Simulation summary

K3NaMoWO8 (P3m1, no. 156) / DFT (PBEsol) / average volume per atom 17.1 Å3/atom